amorphous InGaZnO4, O atom (bonded to 1 In, 1 Ga and 1 Zn; 2.46 Å from the defect) at an O vacancy holding one H (charge +1; as H on metal; the missing O was bonded to 2 Ga and 1 Zn; nearest metals Zn at 2.2 Å, Ga at 2.2 Å, Ga at 2.4 Å, Zn at 2.8 Å and Ga at 3.2 Å) by r²SCAN (remark: not checked against measurements; a learned potential made the glass; without the cell's charged background, about 0.2 eV higher per unit of positive charge; with the core hole its sign may differ) => initial-state ΔBE(O 1s) vs. the O mean in the defect-free film 0.28 eV, initial-state O 1s core-level binding energy shift relative to the same atom in the defect-free structure 0.41 eV
amorphous In-Ga-Zn oxide (In:Ga:Zn = 1:1:2), O atom (bonded to 1 In and 2 Zn; 2.76 Å from the defect) at interstitial H (charge +1; as a hydroxyl; nearest metals Zn at 2.3 Å, Zn at 2.6 Å, Zn at 2.6 Å, In at 2.7 Å and In at 2.8 Å) by r²SCAN (remark: not checked against measurements; a learned potential made the glass; without the cell's charged background, about 0.2 eV higher per unit of positive charge; with the core hole its sign may differ) => initial-state ΔBE(O 1s) vs. the O mean in the defect-free film -0.50 eV, initial-state O 1s core-level binding energy shift relative to the same atom in the defect-free structure -0.03 eV